* HfO2 (amorphous, bare surface), reaction Ru(PhEt)(Et-chd) → Ru(PhEt)* + Et-chd (Ru(PhEt)(Et-chd) = (1-ethyl-1,4-cyclohexadiene)(ethylbenzene)ruthenium), 1.19 nm² cell: r2SCAN+rVV10 (remark: one patch of a glass that a learned potential made) byproduct desorption energy, E_des 0.92 eV